Computed values

With ωB97M-V/SMD//B3LYP-D4, we obtain for the second transition state in the aqueous cleavage of the Si-Si bond of SiH2(OH)-Si(SiH3)(GeH3)2 (a cluster model of SiGe) by HF2⁻ (3 further explicit waters, etchant at 1 mol/L, associative path; at this point: Si-Si breaks) a WBI of the Si–Si bond to the leaving group of 0.56, an IAO atomic charge at the Si centre of 1.20 e and a q_IAO(leaving Si) of -0.27 e.